Computed values

Mn2Rh4AlSi (I41/amd) by r²SCAN → net moment 1.14 μB/atom